Calculated properties

Formula	System	Method	Remark	Result
Zn impurity at the bcc-Mo Σ19(116)[1-10] STGB	solute concentration at the boundary of 1 atom/0.61 nm²	r²SCAN	not checked against measurements	segregation energy to the free surface, referenced to a substitutional solute in bulk Mo, without solute migration to another surface site after cleavage (negative favours segregation) -1.78 eV
interfacial F at coincident Mo(001)/TiN(001)	one solute atom per 0.79 nm², with TiN strained -0.7% and -0.7% to fit a 8:9 surface-cell match at 45° rotation	r²SCAN	not checked against measurements; an idealized interface, with no sites tried inside the TiN	ΔE_seg (free surface) for a solute moving from a bulk Mo substitutional site onto the Mo fracture surface, negative if bound -5.95 eV